Simulation summary

r²SCAN run on ZrTiSb₂O (C2/m, #12) finished: mean radius of the first coordination shell around the antimony site = 2.918 Å
r²SCAN run on InGa₂BSb₄ (Pm, #6) finished: mean radius of the first coordination shell around the antimony site = 2.573 Å